First-principles data

We ran DFT (r2SCAN) on ZnAlSbTe [R3m] and found that its net magnetic moment μ is 0.00 Bohr magnetons per atom.
When BaSb2 [I4/mmm] is calculated with DFT (r2SCAN), the net magnetic moment μ is 0.00 Bohr magnetons per atom.
We ran DFT (r2SCAN) on HfNb2Cu [P42/mmc] and found that its net magnetic moment μ is 0.00 Bohr magnetons per atom.
We ran DFT (r2SCAN) on AgMg4ScS6 [Fddd] and found that its net magnetic moment μ is 0.00 Bohr magnetons per atom.
We ran r2SCAN+rVV10 on Cs3KBa3Zn4Sn4Te17 [R3m] and found that its net magnetic moment μ is 0.00 Bohr magnetons per atom.
When Ca4Ta6O19 [I23] is calculated with hybrid DFT (HSE06), the net magnetic moment μ is 0.00 Bohr magnetons per atom.
We ran r2SCAN+rVV10 on In4Se [I4/m] and found that its net magnetic moment μ is 0.00 Bohr magnetons per atom.
We ran r2SCAN+U on Ba2Fe2SiO7 [Cmm2] and found that its net magnetic moment μ is 0.00 Bohr magnetons per atom.
We ran r2SCAN+rVV10 on Y2MnTe7 [Cmmm] (remark: the magnetic order is undecided) and found that its net magnetic moment μ is 0.45 Bohr magnetons per atom.
When ordered In0.5Ga0.5P [Pmc21] is calculated with r2SCAN+rVV10, the net magnetic moment μ is 0.00 Bohr magnetons per atom.
When Li2CuBi [F-43m] is calculated with DFT (r2SCAN), the net magnetic moment μ is 0.00 Bohr magnetons per atom.
We ran hybrid DFT (HSE06) on Mg12SeS22 [P-3] and found that its net magnetic moment μ is 0.00 Bohr magnetons per atom.
We ran DFT (r2SCAN) on Ag2GaBO4 [I-4] and found that its net magnetic moment μ is 0.00 Bohr magnetons per atom.
When CdZnSn2GeTe5 [R3m] is calculated with DFT (r2SCAN), the net magnetic moment μ is 0.00 Bohr magnetons per atom.
We ran DFT (r2SCAN) on monoclinic Lu2O3 and found that its net magnetic moment μ is 0.00 Bohr magnetons per atom.
We ran DFT (r2SCAN) on ordered Ba0.5Ca0.5Si2 [I-4m2] and found that its net magnetic moment μ is 0.00 Bohr magnetons per atom.